We ran PET-OMat-S+D3(BJ) (machine-learned potential) on coesite (silicon dioxide) [No. 15] (-0.5% biaxial strain parallel to (010)) and found that its E_strain is 0.415 meV atom⁻¹ and its average in-plane normal stress (+ tensile, − compressive) is -1.183 GPa. When MoHgInF6 [P312] is calculated with r²SCAN+rVV10 (remark: doubtful: it relaxed to a cell whose proportions differ from the given one's by over 8%), the maximum spin magnetic moment on a single atom is 0.654 μB.